Simulation summary

Task: estimate the r²SCAN result for Ba2Ir4In13 (Cmc21).
Answer: calculated bandgap 0.0 eV

Task: estimate the HSE result for K3Pr2HoSe6 (C2/m) (remark: 4f levels left out).
Answer: calculated minimum direct energy gap 3.09 eV

Task: estimate the r²SCAN result for Ga$_{3}$PtRu$_{2}$Sc$_{3}$ (P$\bar{6}$2m).
Answer: unscreened intraband plasma energy 3.64 eV, minimum Drude plasma frequency over polarization directions 2.77 eV, energy of the lowest-lying plasmon 12.68 eV, solar absorptance of an opaque sample 40 %, fraction of daylight transmitted by a 10-nm-thick film 24 % and energy width ΔE of the hyperbolic window 0.00 eV

Q: What does r²SCAN give for MgRh$_{4}$Zn$_{5}$ (C2/m)?
A: The mean atomic volume is 14 Å^3/atom.

Task: estimate the r²SCAN result for Fe$_{2}$MoNi$_{9}$ (P4/mmm).
Answer: Drude plasma energy ħΩ_p 2.81 eV, RMS Fermi velocity 2.23 ×10⁵ m/s, resistivity–mean free path product (ρλ) 17.5 ×10⁻¹⁶ Ω m², lowest Drude plasma frequency 1.99 eV, maximum plasma frequency 3.13 eV and ρ × λ (best axis) 14.6 ×10⁻¹⁶ Ω m²

Task: estimate the r²SCAN result for AgLa$_{2}$Rh$_{4}$Sn$_{3}$ (P$\bar{4}$m2).
Answer: Im ε$_{inter}$ at ħω = 0.5 eV 71, Im ε$_{inter}$ at ħω = 0.75 eV 43, Im ε$_{inter}$ at ħω = 1 eV 36, Im ε$_{inter}$ at ħω = 1.25 eV 26, Im ε$_{inter}$ at ħω = 1.5 eV 19 and Im ε$_{inter}$ at ħω = 2 eV 18

Task: estimate the r²SCAN result for C40 niobium disilicide.
Answer: reflectance at 450 nm 53 %, reflectance at 550 nm 52 %, reflectance at 633 nm 48 % and reflectance at 650 nm 47 %

Q: What does r²SCAN give for LaN$_{4}$Y$_{3}$ (P2/c)?
A: The main component V$_{zz}$ of the EFG tensor at La is 3.54 ×10²¹ V/m², the La-site field-gradient asymmetry parameter is 0.10, the modulus of the lanthanum nuclear quadrupole coupling e²Qq/h is 17.6 MHz and the highest zero-field quadrupole resonance frequency of the La nuclei is 3.77 MHz.

Q: What does r2SCAN+U give for Eu$_{2}$H$_{5}$Ir (I4mm)?
A: The avg. spin mag. moment per Eu (own + induced) is 7 μ_B.

Q: What does r²SCAN give for Cs$_{4}$F$_{12}$GaNa$_{2}$Sc (R$\bar{3}$m)?
A: The mean atomic volume is 18 Å^3/atom.

Q: What does r²SCAN give for AlIr$_{2}$Sc (P4/mmm)?
A: The ⟨V$_{Bader}$⟩(Sc) is 9.1 Å^3, the ⟨V$_{Bader}$⟩(Ir) is 23.0 Å^3 and the ⟨V$_{Bader}$⟩(Al) is 4.7 Å^3.

Task: estimate the r²SCAN result for Y3Sc7Ni4 (C2/m).
Answer: Drude plasma energy ħΩ_p 2.05 eV, RMS Fermi velocity 2.22 ×10⁵ m/s, resistivity–mean free path product (ρλ) 27.1 ×10⁻¹⁶ Ω m², lowest Drude plasma frequency 1.36 eV, maximum plasma frequency 2.66 eV and ρ × λ (best axis) 16.8 ×10⁻¹⁶ Ω m²